With DFT (r2SCAN), we obtain for Hf solute at a Σ17 [001](410) symmetric tilt GB in fcc Cu (most compressed Cu substitutional site, solute coverage 1/0.79 nm⁻²) (remark: this method missed its lab check) a segregation energy ΔE_seg from a bulk Cu substitutional site (negative if bound) of 0.83 eV.